DFT results

N on O's site in amorphous In-Zn oxide (In:Zn = 2:1), at an O site originally bonded to Zn at 1.94 Å, Zn at 2.03 Å, In at 2.19 Å, In at 2.20 Å, Fermi level at the conduction band minimum, against ½N2 and ½O2 | DFT-HSE06 (remark: a learned potential made the glass; not checked against measurements, and a related check on crystals missed; a single hole may be bound too weakly; one site in one model) | formation energy in charge state 0 4.80 eV
CH$_2$C(O)CHCHCH adsorbate on Mo(110) | r2SCAN+rVV10//rev-vdW-DF2 (remark: the same calculation in rev-vdW-DF2 missed its lab check) | formation energy relative to CH$_4$(g), H$_2$O(g) and H$_2$(g) 3.03 eV
CCHCCO adsorbate on Ru(10-11) | RPBE//rev-vdW-DF2 (remark: the same calculation in rev-vdW-DF2 missed its lab check) | formation energy relative to CH$_4$(g), H$_2$O(g) and H$_2$(g) 5.62 eV
Cl_O in amorphous In-Ga-Zn-O (In:Ga:Zn = 2:1:2), E$_F$ = E$_{CBM}$, chemical potentials from ½Cl$_2$ and ½O$_2$, O site with bonds of 1.94 Å to Ga, 1.98 and 1.99 Å to Zn and 2.22 Å to In before substitution | DFT-HSE06 (remark: a learned potential made the glass; not checked against measurements; one site in one model) | formation energy in charge state +1 2.05 eV
NbCl/NbSi$_2$(10-12) (Si-terminated) | optB88-vdW//rev-vdW-DF2 (remark: the same calculation in rev-vdW-DF2 missed its lab check) | energy of formation from Nb(s), HCl(g) and H$_2$(g) -1.95 eV
substitutional F at the O site in low-density amorphous InGaZnO$_4$ (ρ = 4.75 g/cm³), O site, original bond lengths Ga–O 1.88 Å, Zn–O 2.01 Å, In–O 2.26 and 2.45 Å, E$_F$ at the CBM, referenced to ½F$_2$ and ½O$_2$ | DFT-r2SCAN (remark: a learned potential made the glass; not checked against measurements; one site in one model) | formation energy in charge state +1 -0.77 eV | formation energy in charge state -1 -0.22 eV
Mo((CH$_3$)$_3$CN) adsorbate on Mo$_3$Si(110) with Si termination | r2SCAN+rVV10//rev-vdW-DF2 (remark: the same calculation in rev-vdW-DF2 missed its lab check) | formation energy referenced to solid Mo and gas-phase CH$_4$, NH$_3$ and H$_2$ 2.90 eV
CH$_2$CH adsorbate on Ni(111) | RPBE//rev-vdW-DF2 (remark: the same calculation in rev-vdW-DF2 missed its lab check) | energy of formation from CH$_4$(g) and H$_2$(g) 2.69 eV
SiClCH3 on the Si-terminated (111) surface of NiSi2 | optB88-vdW//rev-vdW-DF2 (remark: the same calculation in rev-vdW-DF2 missed its lab check) | E$_f$ (vs. CH$_4$(g), SiH$_4$(g), HCl(g), H$_2$(g)) -0.97 eV
Ta monovacancy in a-Ir$_{45}$Ta$_{55}$, mean value over the sites sampled | RPBE on r2SCAN geometries (remark: not checked against measurements; a learned potential made the glass; only 2 sites gave a value; sites were chosen for an easy hop of the host's atom) | formation energy under Ta-rich conditions (μ_Ta set to bulk Ta) 1.96 eV
Mo$_2$N(001) slab (β phase, Mo/N termination) with MoO$_2$(NH$_3$)Cl$_2$ adsorbed | RPBE//rev-vdW-DF2 (remark: the same calculation in rev-vdW-DF2 missed its lab check) | formation energy relative to Mo(s), HCl(g), NH$_3$(g), H$_2$O(g) and H$_2$(g) -5.02 eV
F at an interstitial site in amorphous In-Zn oxide (In:Zn = 5:1 at. ratio), site where it relaxes to a fluoride ion in the -1 charge state, d(F–In) = 2.17 Å, d(F–Zn) = 2.27, 2.35 Å, E$_F$ = E$_C$, μ_F = ½E(F$_2$) | DFT-HSE06 (remark: a learned potential made the glass; not checked against measurements; one site in one model) | formation energy in charge state -1 -2.38 eV